La2IrRh2Hg (C2/m, monoclinic) by optB88-vdW (remark: doubtful: it includes the strain energy of another functional's geometry) => energy of mixing from La2Rh3Hg and La2Ir3Hg in the R-3m structure -3.349 meV/atom